First-principles data

We ran ωB97X-D3(BJ) on the reactant complex of the gas-phase ligand exchange TaCp(CO)4 + Al(CH3)3 → Ta(CH3)(CO)4 + Al(CH3)2Cp (singlet) and found that its Al–C separation for the bond created by the reaction is 4.53 Å and its Mayer bond order (MBO) of the Al–C bond created during the reaction is 0.00.